Computed values

## triclinic Mn15Si17O48 (P1), (1 0 0) face
r²SCAN+U results
remark: may be polar
E_surf: 0.94 J/m^2

## monoclinic LaTa2O6 (C2/m), (2 0 -1) face
r²SCAN+rVV10 results
E_surf: 1.04 J/m^2

## trigonal CaLaBiO2F4 (P3m1), (01-12) face
r2SCAN results
E_surf: 0.62 J/m^2

## tetragonal LiRh4In5 (P4/m), (1 2 1) face
r²SCAN+rVV10 results
E_surf: 1.33 J/m^2

## monoclinic CoRhGeO5 (P21/c), (1 0 2) face, no spin
r2SCAN results
E_surf: 1.42 J/m^2

## Sc3WRu4 (P4/mmm), (201) surface
r2SCAN results
E_surf: 2.40 J/m^2

## P2O3 (P-1), (01-3) surface
r²SCAN+rVV10 results
E_surf: 0.86 J/m^2

## tetragonal Cu2RhSiS4 (I-42m), (1 1 1) face
r2SCAN results
E_surf: 0.35 J/m^2